compound & system & functional & remark & conversion-step reaction energy (negative = exothermic) [eV] \\
\hline
bare rutile TiO2(110) & reaction Ti* + 2 Al(C2H5)3(g) → [2 Al in Ti's place, with 2 C2H5 adsorbed]* + Ti(C2H5)4(g) at a top Ti atom (originally bonded to 5 O), 1.15 nm² cell & r2SCAN+rVV10 & not checked against measurements; a state may be metastable; sensitive to the slab's thickness; the new atom lies far from the old one's site & -2.46 \\